[PET-OMAD-S+D3(BJ) (machine-learned potential)] Au5HI4 (space group I4/mmm, No. 139) (remark: doubtful: the cell is unstable against strain in DFT): elastic stiffness c11 = 17.72 GPa, elastic stiffness c12 = 24.49 GPa, elastic stiffness c13 = 26.81 GPa, elastic stiffness c33 = 82.59 GPa, elastic stiffness c44 = -2.40 GPa
[PBEsol] thorium oxyselenide (ThOSe) (space group P4/nmm, No. 129), lattice fixed to that of ThOTe: elastic stiffness c11 = 146.8 GPa, elastic stiffness c12 = 42.12 GPa, elastic stiffness c13 = 20.62 GPa, elastic stiffness c33 = -28.80 GPa, elastic stiffness c44 = 43.58 GPa
[PET-OMat-S (machine-learned potential)] AgCuNiSn (space group F-43m, No. 216): elastic stiffness c11 = 111.5 GPa, elastic stiffness c12 = 112.3 GPa, elastic stiffness c44 = 41.86 GPa
[PET-OMat-S (machine-learned potential)] Na2PdO6 (space group R-3, No. 148): elastic stiffness c11 = 60.03 GPa, elastic stiffness c12 = 37.87 GPa, elastic stiffness c13 = 47.48 GPa, elastic stiffness c33 = 101.8 GPa, elastic stiffness c44 = 6.28 GPa
[vdW-DF-cx] TlLiOS (space group P4/nmm, No. 129) (remark: doubtful: the cell is unstable against strain in DFT): elastic stiffness c11 = 102.1 GPa, elastic stiffness c12 = 44.55 GPa, elastic stiffness c13 = 34.68 GPa, elastic stiffness c33 = 68.77 GPa, elastic stiffness c44 = -98.63 GPa
[PET-MAD-S 1.6 (machine-learned potential)] Co2NI (space group P-4m2, No. 115): elastic stiffness c11 = 123.8 GPa, elastic stiffness c12 = 112.9 GPa, elastic stiffness c13 = 54.17 GPa, elastic stiffness c33 = 140.5 GPa, elastic stiffness c44 = -6.06 GPa
[MACE-MPA-0 (machine-learned potential)] Ir4SiGe3 (space group I4mm, No. 107): elastic stiffness c11 = 288.7 GPa, elastic stiffness c12 = 124.3 GPa, elastic stiffness c13 = 157.6 GPa, elastic stiffness c33 = 289.1 GPa, elastic stiffness c44 = 39.75 GPa
[MACE-MPA-0 (machine-learned potential)] silver antimony sulfide (AgSbS2) (space group R3m, No. 160): elastic stiffness c11 = 55.92 GPa, elastic stiffness c12 = 57.03 GPa, elastic stiffness c13 = 17.48 GPa, elastic stiffness c33 = 29.61 GPa, elastic stiffness c44 = 11.04 GPa
[PBEsol] body-centered cubic ruthenium (remark: doubtful: the cell is unstable against strain in DFT): elastic stiffness c11 = 58.62 GPa, elastic stiffness c12 = 437.5 GPa, elastic stiffness c44 = 193.4 GPa
[MACE-MPA-0 (machine-learned potential)] Ga2AlBN4 (space group P3m1, No. 156): elastic stiffness c11 = 234.2 GPa, elastic stiffness c12 = 237.5 GPa, elastic stiffness c13 = 91.57 GPa, elastic stiffness c33 = 457.5 GPa, elastic stiffness c44 = 77.65 GPa
[MACE-MPA-0 (machine-learned potential)] Hf2ZrTiSe8 (space group P-42m, No. 111): elastic stiffness c11 = 130.5 GPa, elastic stiffness c12 = 58.20 GPa, elastic stiffness c13 = 57.33 GPa, elastic stiffness c33 = 135.6 GPa, elastic stiffness c44 = -45.86 GPa
[PET-OMat-S (machine-learned potential)] MgIrAs2 (space group R3m): elastic stiffness c11 = 68.37 GPa, elastic stiffness c12 = 88.42 GPa, elastic stiffness c13 = 60.10 GPa, elastic stiffness c33 = 78.22 GPa, elastic stiffness c44 = -7.70 GPa